Simulation summary

According to r2SCAN+rVV10, C₇H₁₀CuF₆NS₂ in C2/c has a minimum hydrogen–carbon bond distance d_min of 1.09 Å, a minimum nitrogen–carbon bond distance d_min of 1.31 Å, a minimum carbon–fluorine bond distance d_min of 1.35 Å, a minimum carbon–sulfur bond distance d_min of 1.72 Å and a minimum copper–carbon bond distance d_min of 1.94 Å.

According to r²SCAN, Ga₃RuNi₂ in P4/mmm has a minimum nickel–gallium bond distance d_min of 2.50 Å and a minimum ruthenium–gallium bond distance d_min of 2.56 Å.

According to r²SCAN, Hf4N5 in I4/m has a minimum hafnium–nitrogen bond distance d_min of 2.17 Å.

According to r²SCAN, Na₃BiBO₇P in P2₁/m has a minimum boron–oxygen bond distance d_min of 1.33 Å, a minimum phosphorus–oxygen bond distance d_min of 1.52 Å, a minimum bismuth–oxygen bond distance d_min of 2.19 Å and a minimum sodium–oxygen bond distance d_min of 2.29 Å.

According to r²SCAN, Tb2Se3 in Pnma has a minimum terbium–selenium bond distance d_min of 2.88 Å.

According to r²SCAN, Ru3Rh in Pmm2 has a Ru–Ru nearest-neighbor distance of 2.64 Å and a minimum ruthenium–rhodium bond distance d_min of 2.65 Å.

According to r2SCAN+rVV10, K3AuTe in Cmcm has a minimum potassium–gold bond distance d_min of 3.32 Å and a minimum potassium–tellurium bond distance d_min of 3.45 Å.

According to r2SCAN+U, Pu₂NpF₁₁ in Ibam has a minimum plutonium–fluorine bond distance d_min of 2.21 Å and a minimum neptunium–fluorine bond distance d_min of 2.28 Å.

According to r²SCAN, Cr₂K₂O₇ in C2/c has a minimum chromium–oxygen bond distance d_min of 1.60 Å and a minimum potassium–oxygen bond distance d_min of 2.76 Å.

According to r²SCAN, AlMn₅W₂B₂ in P4/mbm has a minimum manganese–boron bond distance d_min of 2.12 Å, a minimum tungsten–boron bond distance d_min of 2.45 Å and a minimum manganese–aluminum bond distance d_min of 2.50 Å.

According to r²SCAN, Ga₃RuMg₂ in P6₃/mmc has a minimum ruthenium–gallium bond distance d_min of 2.58 Å and a minimum magnesium–gallium bond distance d_min of 2.91 Å.

According to r²SCAN, Ti₃C₂ in C2/m has a minimum titanium–carbon bond distance d_min of 2.09 Å.

According to r2SCAN+rVV10, C₁₂H₄₂Cl₁₄N₆Pb in P1̄ has a minimum nitrogen–hydrogen bond distance d_min of 1.02 Å, a minimum hydrogen–carbon bond distance d_min of 1.09 Å, a minimum carbon–chlorine bond distance d_min of 1.80 Å, a minimum hydrogen–chlorine bond distance d_min of 2.08 Å and a minimum lead–chlorine bond distance d_min of 2.85 Å.

According to r²SCAN, ZrAl₂Na₂S₆ in C2/m has a minimum aluminum–sulfur bond distance d_min of 2.43 Å, a minimum zirconium–sulfur bond distance d_min of 2.57 Å and a minimum sodium–sulfur bond distance d_min of 2.82 Å.

According to r²SCAN, HfZrMn4 in P63mc has a Mn–Mn nearest-neighbor distance of 2.53 Å, a minimum hafnium–manganese bond distance d_min of 3.00 Å and a minimum zirconium–manganese bond distance d_min of 3.01 Å.

At the r²SCAN level, Ga₂Co₃Nb₂ in R3m shows a minimum niobium–cobalt bond distance d_min of 2.46 Å and a minimum cobalt–gallium bond distance d_min of 2.47 Å.

At the r²SCAN level, RhMo₃Ti₄ in Pmmm shows a minimum titanium–rhodium bond distance d_min of 2.68 Å and a minimum titanium–molybdenum bond distance d_min of 2.69 Å.

At the r²SCAN level, Ti4Ge2CO in P-3m1 shows a minimum titanium–carbon bond distance d_min of 2.10 Å, a minimum titanium–oxygen bond distance d_min of 2.16 Å and a minimum titanium–germanium bond distance d_min of 2.68 Å.

According to r2SCAN+U, MnBaO₂Cl in Cmcm has a minimum manganese–oxygen bond distance d_min of 1.89 Å, a minimum barium–oxygen bond distance d_min of 2.70 Å and a minimum manganese–chlorine bond distance d_min of 3.01 Å.

According to r²SCAN, EuPb₄Sb₃O₁₃ in Cm has a minimum antimony–oxygen bond distance d_min of 1.94 Å, a minimum europium–oxygen bond distance d_min of 2.27 Å and a minimum lead–oxygen bond distance d_min of 2.29 Å.

At the r2SCAN+rVV10 level, Y₄AsTeSe₂ in P2/m shows a minimum yttrium–selenium bond distance d_min of 2.82 Å, a minimum yttrium–arsenic bond distance d_min of 2.85 Å and a minimum yttrium–tellurium bond distance d_min of 3.04 Å.

At the r²SCAN level, BaSr4H10 in R-3m shows a minimum strontium–hydrogen bond distance d_min of 2.53 Å and a minimum barium–hydrogen bond distance d_min of 2.64 Å.

At the r²SCAN level, Sn₂PdIrSr in P4/nmm shows a minimum iridium–tin bond distance d_min of 2.64 Å, a minimum palladium–tin bond distance d_min of 2.69 Å and a minimum strontium–tin bond distance d_min of 3.42 Å.

At the r2SCAN+rVV10 level, In2SiSeS2 in C2/m shows a minimum silicon–sulfur bond distance d_min of 2.10 Å, a minimum silicon–selenium bond distance d_min of 2.25 Å, a minimum indium–sulfur bond distance d_min of 2.89 Å and a minimum indium–selenium bond distance d_min of 3.05 Å.